Simulation summary

| crystal | space group | case | functional | remark | result |
|---|---|---|---|---|---|
| the aqueous cleavage of the Ge-Ge bond of GeH2(GeH3)-GeH3 (a cluster model of germanium) by F⁻ | - | 2 further explicit waters, etchant at 1 mol/L, direct path with no adduct | ωB97M-V/C-PCM//B3LYP-D4 | this method missed its lab check; no saddle was found, so a constrained structure stands in for it | Gibbs energy of the second transition state relative to the separated reactants (Ge-O forms, 25 °C) 132.1 kJ/mol |
| fluorinated monoclinic HfO2(-111), with 18.3 F per nm², after adding 3.1 HF per nm² | - | one impact of a neutral 25 eV Ar atom, incident along the normal, aimed at a point 0.1 Å from the highest Hf atom, on a line that passes 0.82 Å from F 1.7 Å above the top and 0.10 Å from Hf at the top, slab at 0 K | PBEsol molecular dynamics | not checked against measurements; one trajectory, not a mean | kinetic energy of the reflected Ar 6.00 eV; share of its energy that the reflected Ar keeps 24.0 % |
| Rh | No. 225 | [001] step on the (110) surface, obtained from the unreconstructed stepped (320) surface with single-layer steps and 6.7 Å terraces | LDA on rescaled PBEsol geometries | rough, as it depends on the slab's thickness; such dipoles came out smaller than the few measured ones | step dipole moment per period (positive if it lowers the work function) 0.021 D |
| amorphous In-Ga-Zn-O (In:Ga:Zn = 2:3:1) | - | In atom (with a share of the trapped electrons; neighbours O at 2.21, 2.26, 2.50 and 2.52 Å; nearest metal In at 2.91 Å; 2.82 Å from the defect) at interstitial H (charge -1; as a hydroxyl; nearest metals Ga at 2.3 Å, Ga at 2.3 Å, Ga at 2.7 Å, In at 2.8 Å and In at 2.9 Å) | HSE06 ΔSCF on r2SCAN geometries | not checked against measurements; a learned potential made the glass; metals trap two of the electrons, and in HSE06 such forms are almost never as stable as charge +1; without the cell's charged background, about 0.2 eV higher per unit of positive charge | core-level In 3d binding-energy shift (relative to its element's mean in the defect-free film) -0.35 eV |